When Cd$_5$S$_3$Te$_2$ (space group Imm2, No. 44) (under biaxial strain of +0.75% in the (010) plane) is calculated with HSE, the theoretical smallest valence-to-conduction band gap at the same k-point is 1.135 eV, the energy difference ΔE with respect to the unstrained lattice is 0.576 meV/atom and the mean in-plane normal stress in the tension-positive convention is 0.572 GPa.

When Al$_3$B$_2$P$_5$ (space group I-4m2, No. 119) is calculated with B1WC, the theoretical smallest valence-to-conduction band gap at the same k-point is 1.452 eV.